{"compound": "*CH₂C → *CHC + *H over Rh(100)", "method": "optB88-vdW//rev-vdW-DF2", "remark": "the same calculation in rev-vdW-DF2 missed its lab check", "activation barrier relative to the adsorbed reactant [eV]": 0.58}
{"compound": "Mo(PF₃)₆* → Mo(PF₃)₅* + PF₃* on Mo(110) precovered with 4.6 N atoms/nm²", "system": "1.75 nm² surface supercell", "method": "harmonic transition-state theory on optB88-vdW//rev-vdW-DF2", "remark": "the same calculation in rev-vdW-DF2 missed its lab check on clean surfaces' barriers; the layer rearranges into a higher form than its reference, and a lower one may exist; the search may have missed a lower arrangement of the layer; only an estimate, as no saddle converged", "decadic logarithm of the forward rate coefficient in s⁻¹ at 200 °C": -8.2, "decadic logarithm of the forward rate coefficient in s⁻¹ at 300 °C": -4.6, "decadic logarithm of the forward rate coefficient in s⁻¹ at 400 °C": -2.0, "log10(reaction probability per collision from the gas) at 300 °C, site blocking by the layer ignored": -15.7}
{"compound": "amorphous InGaZnO₄ with 6.9 OH/nm²", "system": "band of the O-H stretch of OH bonded to Ga (one mode per cell) at the reacting site before the step O-SiH3* + H2O → O-SiH2(OH)* + H2 (earlier: SiH3(NiPr2) binds at O-H and loses NiPr2 as HNiPr2), 1.2 nm² supercell", "method": "GGA-PBEsol", "remark": "such values missed their lab check in r2SCAN+rVV10; one small patch, and a learned potential made the glass", "harmonic frequency [cm⁻¹]": 3705}
{"compound": "C interstitial near the interface of SiO₂ on the (0001) and (000-1) faces of 4H-SiC, model 3", "system": "0.9 Å into the amorphous SiO2 from interface 1, the Si face, (0001), of 4H-SiC against SiO2, bonded to 1 C + 1 H at charge +2, bonded to 1 C + 1 H + 1 Si at charge -2", "method": "TASK", "remark": "one site in one model; one charge is only metastable; the defect moves or rebonds away from this site; the same calculation in HSE06 missed its lab check", "(0/-1) charge transition level above the VBM of 4H-SiC [eV]": 3.51, "(-1/-2) charge transition level above the VBM of 4H-SiC [eV]": 3.49}
{"compound": "a-SiBCN containing 8 at.% H (Si₂₈B₂₄N₅₄C₈H₁₀ cell)", "system": "reaction B-N + HBr → B-Br + H-N of one molecule with one B-N bond, at one 1.44 Å bond picked as typical, with the attacked B bonded to 2 N and 1 C, and the leaving N to 2 B and 1 Si at angles of 98° and 129° to the bond, before the molecule comes", "method": "r2SCAN+rVV10", "remark": "the glass is a bond-switching model", "Bader atomic charge Q of the attacked boron centre [e]": 2.14, "net atomic charge of the leaving N from Bader analysis [e]": -2.27}
{"compound": "gaseous HNiPr2", "system": "name: diisopropylamine", "method": "binary-encounter-Bethe (BEB) theory on G0W0 levels//ωB97X-D3(BJ)", "remark": "not checked against measurements", "electron-impact total ionization cross section (TICS) at 70 eV [Å²]": 20.4, "electron-impact total ionization cross section (TICS) at 100 eV [Å²]": 19.8, "electron-impact total ionization cross section (TICS) at 200 eV [Å²]": 15.6, "electron-impact total ionization cross section (TICS) at 500 eV [Å²]": 9.11, "electron-impact total ionization cross section (TICS) at 1000 eV [Å²]": 5.50}
{"compound": "gaseous SbBr", "system": "name: antimony monobromide", "method": "binary-encounter-Bethe (BEB) theory on Hartree-Fock orbitals with an ωB97M-V threshold", "remark": "this method missed its lab check", "peak total electron-impact ionisation cross-section [Å²]": 9.26}
{"compound": "the reaction CHOH* → CH* + OH* on Ir(111) precovered with 5.8 CH3C per nm²", "system": "1.03 nm² cell", "method": "rev-vdW-DF2", "C-O bond length in the transition state (breaking bond) [Å]": 2.07, "magnitude of the imaginary vibrational wavenumber at the saddle point, slab kept rigid [cm⁻¹]": 322, "net Bader charge of the adsorbate at the transition state [e]": -0.55, "change in forward activation energy on including zero-point energy [eV]": -0.08}
{"compound": "Ru(0001), with a full layer of H in fcc hollows", "system": "C atom (bonded to 3 H and C; one of 4 alike) of intact adsorbed SiH2(NEt2)2, coverage 0.63 per nm²", "method": "PBEsol ΔSCF on r2SCAN+rVV10 geometries", "remark": "its lab check passed, but had no case like this; at best metastable, as a reacted form is lower", "binding energy of the C 1s photoemission line (zero at the Fermi level, calibrated using one measured line) [eV]": 284.65}
{"compound": "W(110) (clean surface)", "system": "Cl atom (in Cl3Ti; bonded to Ti, and to W of the surface; one of 2 alike) of the adsorbed product of the step TiCl4 → TiCl3* + Cl*, areal coverage of 0.88 per square nanometer", "method": "r2SCAN ΔSCF on r2SCAN+rVV10 geometries", "remark": "its lab check passed, but had no case like this; the product may have lower forms", "binding energy of the Cl 2p3/2 photoemission line (zero at the Fermi level, calibrated using one measured line) [eV]": 198.93}
{"compound": "an adlayer of Cp on Mo/Si-terminated tetragonal MoSi2(110)", "system": "1.61 nm² cell", "method": "rev-vdW-DF2", "remark": "not checked against measurements", "average formation energy per adsorbate with respect to CH₄ and H₂ gases, 0.6 adsorbates/nm² [eV]": 4.85, "average formation energy per adsorbate with respect to CH₄ and H₂ gases, 1.2 adsorbates/nm² [eV]": 4.85, "average formation energy per adsorbate with respect to CH₄ and H₂ gases, 1.9 adsorbates/nm² [eV]": 4.95, "average formation energy per adsorbate with respect to CH₄ and H₂ gases, 2.5 adsorbates/nm² [eV]": 5.00, "average formation energy per adsorbate with respect to CH₄ and H₂ gases, 3.1 adsorbates/nm² [eV]": 5.16, "average formation energy per adsorbate with respect to CH₄ and H₂ gases, 3.7 adsorbates/nm² [eV]": 5.36}
{"compound": "amorphous In₂O₃ (a-In₂O₃)", "system": "In atom (bonded to 6 O at 2.12 to 2.23 Å) (the higher in coupling of 2 such), quenched sample no. 6, free of defects", "method": "LAK on r2SCAN geometries", "remark": "such values missed their lab check, which had only other elements; a learned potential made the glass", "C_Q(¹¹⁵In) [MHz]": 95}
{"compound": "aluminum nitride (AlN)", "system": "As-for-Al substitution, total spin moment of 1 μB in the -3 charge state and 0 μB in the -4 charge state", "method": "HISS", "remark": "one charge is never the lowest (negative U); an unsure charge correction; such values missed their lab check", "vertical photoionization energy for electron emission from charge state -4 [eV]": 1.52, "vertical optical emission energy, defect to valence band, charge -4 before capture [eV]": 5.10}
{"compound": "initially bare m-WO₃(001) after substitution of 3.7 O/nm² by 2 F per O removed", "system": "reaction O(surface) + 2 HF(g) → 2 F(surface) + H2O(g), surface unit cell of 1.08 nm²", "method": "r2SCAN+rVV10", "remark": "not checked against measurements; a rebuilt layer, which a real surface needn't reach", "average reaction energy from zero to this coverage [eV]": -1.02, "avg. reaction energy, initial coverage 2.8 nm⁻², final coverage as stated [eV]": -1.20}
{"compound": "initially clean Si(111)-(2×2) adatom–rest-atom surface after adsorption of 5.2 Cl atoms per nm²", "system": "removal of one surface atom as SiCl(g), surface unit cell of 1.53 nm²", "method": "r2SCAN+rVV10", "remark": "not checked against measurements; a rebuilt layer, which a real surface needn't reach; an upper bound", "removal energy at the easiest site found, with any ligands taken from the surface [eV]": 3.97}
{"compound": "amorphous Ga-Zn oxide (Ga:Zn = 1:2)", "system": "O atom (bonded to 1 Ga and 3 Zn; 3.42 Å from the defect) at an O vacancy holding one H (charge +1; as H on metal; the missing O was bonded to 1 Ga and 2 Zn; nearest metals Ga at 1.7 Å, Zn at 1.9 Å, Zn at 3.3 Å, Zn at 3.3 Å and Ga at 3.3 Å)", "method": "HSE06 on r2SCAN geometries", "remark": "such values missed their lab check; a learned potential made the glass", "C_Q(¹⁷O) [MHz]": 3.79}